Computed values

Calculations on an O atom (bonded to 1 Ga and 2 Zn; 3.12 Å from the defect) at an O vacancy (charge +2; the missing O was bonded to 1 Ga and 3 Zn; nearest metals Ga at 2.0 Å, Zn at 2.1 Å, Zn at 2.6 Å, Zn at 2.7 Å and Ga at 3.2 Å) in amorphous Ga-Zn mixed oxide with a molar Ga-to-Zn ratio of 1:5 with DFT (r2SCAN) (remark: such values missed their lab check; a learned potential made the glass; the sign means little, as η is near 1) yield a C_Q (e²qQ/h) of ¹⁷O of 2.70 MHz and an EFG asymmetry parameter η of 0.94.